Simulation summary

According to PBEsol+D3, a 2D slab of Hg$_2$Sb$_2$Se$_5$S has a directionally averaged hole effective mass (harmonic mean) of 0.232 m_e.

At the PBEsol level, a neutral N vacancy (site 3 of 3) in Hf2Zr2N3 in R3m (28-atom cell) (remark: doubtful) shows a density of states N(E) averaged over approximately E$_F$ ± 0.4 eV of 0.468 states/eV per atom.

As measured, BaSnO3 (cubic perovskite, Pm-3m) has a band gap of 2.99 eV (single crystal, 297 K, indirect, optical transmission). According to AM05, BaSnO$_3$ in Imma, #74 has a theoretical electronic band gap of 0.4 eV.

At the PBEsol level, a N-on-O substitution (site 4 of 4) in BaPbTi$_2$O$_6$ in Pmm2, #25 (16.7% N doping) shows a lattice constant a of 3.908 Å, a lattice constant b of 7.948 Å, a c of 4.144 Å, a mean dopant–neighbour distance over the 2 closest atoms of 2.030 Å and a volumetric strain based on volume per atom of 1.860 %.

At the PBEsol level, Sc$_2$Pt (001) in Pnma, #62 (film thickness 12.4 Å) shows a density of states N(E) averaged over approximately E$_F$ ± 0.4 eV of 1.048 states/eV per atom.

Measurements on bulk SiO2 (α-quartz, P3121) find a band gap of 8.9 eV. At the HSE06@PBE level, α-quartz SiO$_2$ (0001) (film thickness 7.3 Å) shows a theoretical electronic band gap of 5.5 eV.

At the SevenNet-l3i5 (machine-learned potential) level, the (110) surface of Ti2CuAl in Pmmm (6.9 Å film) shows a surface energy γ of 1.4 J/m².

According to HSE06, Ga$_3$PAs$_2$ in Imm2, #44 has a theoretical electronic band gap of 1.5 eV.

At the PBEsol level, Cd$_4$S$_3$Te in Pmm2, #25 (remark: doubtful) shows a directionally averaged hole effective mass (harmonic mean) of 0.197 m_e.

At the PBE level, a slab cut parallel to the (0001) plane of Co (~12 Å thick, outermost Co replaced by Ru) shows a total magnetic moment per atom of 0.9 μB per atom.

At the r2SCAN level, PtCu$_5$ (010) in C2/m, #12 (film thickness 11.8 Å) shows a surface energy γ of 1.7 J/m².

At the PET-OMat-S+D3(BJ) (machine-learned potential) level, a 2D slab of ε-GaSe (N = 4 layers) shows a cleavage energy of 0.3 J/m².

At the PBEsol level, a 2D slab of Al$_3$BN$_4$ shows an average in-plane Young's modulus Y$_{2D}$ of 135.4 N/m.

According to PBE+D3(BJ), a 2D slab of HfSnSe$_4$ in C2/m, #12 (N = 2 layers) has a cleavage energy of 0.4 J/m².

According to PBEsol, Ba$_2$SrSi$_6$ in P$\bar{3}$m1, #164 has a lattice constant a of 4.013 Å, a c of 15.41 Å, a ρ of 4.102 g/cm³, a mean nearest-neighbour distance of 2.679 Å and a smallest interatomic separation of 2.409 Å.

According to SCAN, neutral interstitial Cu in LiMnF$_3$ in P6$_3$22, #182 (supercell of 30 atoms) (remark: not the ground state) has a net μ$_{spin}$ per cell of 29 μ_B and a maximum spin magnetic moment on a single atom of 4.640 μ_B.

According to PBE+D4, a neutral In-on-Au antisite in RbAu4In2 in I4/mcm (28-atom cell, from the pure elements) (remark: doubtful: it includes the strain energy of another functional's geometry) has a defect formation enthalpy ΔH$_f$ of 0.1 eV.

At the r2SCAN+D3(BJ) level, a P-on-S substitution (site 2 of 4) in InGa$_3$S$_4$ in P3m1, #156 (1 out of 16) shows a net μ$_{spin}$ per cell of 1.001 μ_B and a maximum spin magnetic moment on a single atom of 0.187 μ_B.

According to PBEsol, Sn2GeSi in P3m1 has a mean atomic volume of 28 A^3/atom.

According to PBE+D3(BJ), a 2D slab of YInCl$_2$ in R3m, #160 (1-layer-thick film) has a mean nearest-neighbour distance of 2.749 Å, a distance between the outermost atomic planes of 6.070 Å and a lattice constant a of 3.612 Å.

At the r2SCAN+SOC level, ScSbGa2YN5 in Imm2 (remark: doubtful: it includes the strain energy of another functional's geometry) shows an enthalpy of formation of -0.6 eV atom⁻¹.

At the PET-OMAD-S (machine-learned potential) level, HgMgZn$_4$S$_4$Se$_2$ in Cm, #8 shows a bulk modulus B of 64 GPa.

Experimentally, undoped ZrO2 (tetragonal, P42/nmc) has a band gap of 5.8 eV. At the HSE06@PBE level, a N-on-O substitution in ZrO$_2$ in P4$_2$/nmc, #137 (1 out of 16) shows a theoretical largest gap near E$_F$ of 2.975 eV, a theoretical energy gap between occupied and unoccupied states of 1.696 eV, a net μ$_{spin}$ per cell of 1 μ_B and a maximum spin magnetic moment on a single atom of 0.231 μ_B.

According to PBE, a slab cut parallel to the (100) plane of YScN$_2$ (around 8 Å thick, {110} surface in the parent cubic setting, substitutional In on the outermost Y sites) has an E$_{vac}$ − E$_F$ of 4.4 eV.